formula & symmetry & case & theory & remark & enthalpy of formation [eV/atom] & experimental value \\
\hline
Bi4Sb4S6Te3Se3 & Pm & - & PET-OMat-S+D3(BJ) (machine-learned potential) & - & -0.28 & - \\
Al4PSb2As & Cm & - & DFT (LDA) & doubtful: it includes the strain energy of another functional's geometry & -0.30 & - \\
GaAlAsSb & P3m1 & - & DFT-PBE & - & -0.25 & - \\
orthorhombic Cu2GeSe3 & - & - & SevenNet-l3i5 (machine-learned potential) & - & -0.25 & formation enthalpy -174.5 kJ/mol (298 K, EMF) \\
LiAlSi & P4/nmm & - & RPBE+D3 & - & -0.18 & - \\
In4Se3S & Cm & - & r2SCAN+D4 & doubtful: it includes the strain energy of another functional's geometry & -0.68 & - \\
Ga2Al4P3Sb3 & Pm & - & PET-OMat-S (machine-learned potential) & - & -0.27 & - \\
BAl3N4 & Pm & - & PBEsol+D3(BJ) & doubtful: it includes the strain energy of another functional's geometry & -1.27 & - \\
Pd3PtGeSi3 & Pm & - & RPBE & doubtful: it includes the strain energy of another functional's geometry & -0.47 & - \\
KLiAg6Se4 & Cm & - & DFT-PBEsol & - & -0.33 & - \\
HfPtGe2 & Pmn21 & - & DFT-PBEsol & - & -0.54 & - \\
Ba2SrSn3O9 & P-3m1 & - & MACE-MPA-0 (machine-learned potential) & - & -2.33 & - \\
L12 PtNi3 & Pm-3m & - & DFT-PBE & - & -0.07 & - \\
InGaSe2 & - & sheet & DFT-PBEsol & - & -0.50 & - \\
Cu2GaAlO4 & P-3m1 & - & r2SCAN+D3(BJ)-ATM & - & -1.90 & - \\
CoPtNi & P3m1 & - & WC & doubtful: it includes the strain energy of another functional's geometry & 0.02 & - \\
epsilon-Ag3Sn & Pmmn & - & DFT-PBE & - & -0.02 & formation enthalpy -0.0435 eV/atom (298 K) \\
PdPtGe & Pm & - & DFT-PBEsol & - & -0.50 & - \\
W3MoSe4TeS3 & Pm & - & LDA+SOC & doubtful: it includes the strain energy of another functional's geometry & -0.69 & - \\
Ca2MgPdZn & Imm2 & - & PET-MAD-S 1.6 (machine-learned potential) & - & -0.45 & - \\
Ti2PtPdSi2 & Pmn21 & - & DFT (r2SCAN) & - & -0.98 & - \\
Bi3SbTe6 & Pm & atomically thin sheet, 1-layer-thick film & PET-MAD-S 1.6+D3(BJ) (machine-learned potential) & - & -0.19 & - \\
InGa5P3SbAs2 & Pm & - & PET-OMat-S (machine-learned potential) & - & -0.29 & - \\
Cd3SSeTe & Cm & - & DFT-PBEsol & - & -0.50 & - \\
Li2Mg & I4/mmm & - & PET-OMAD-S (machine-learned potential) & - & -0.04 & - \\
Sn2SiGeO8 & Pm & - & PBEsol+D3(BJ) & doubtful: it includes the strain energy of another functional's geometry & -1.98 & - \\
Ti2NbN3 & C2/m & - & SevenNet-0 (machine-learned potential) & - & -1.51 & - \\
NaLiTi4O8 & F-43m & - & DFT-PBE & - & -2.80 & - \\
Al3InP4 & P-43m & - & DFT-PBE & - & -0.52 & - \\
Pt4S3Se4Te & Pm & atomically thin sheet, 1-layer-thick film & MACE-MPA-0 (machine-learned potential) & doubtful: it includes the strain energy of another functional's geometry & -0.33 & - \\
HfSnO4 & P21/m & - & DFT-PBE & - & -2.44 & - \\
TiBr4 & C2/c & - & DFT (r2SCAN) & doubtful: it includes the strain energy of another functional's geometry & -1.49 & TiBr4 (Pa-3): formation enthalpy -619.7 kJ/mol (298 K) \\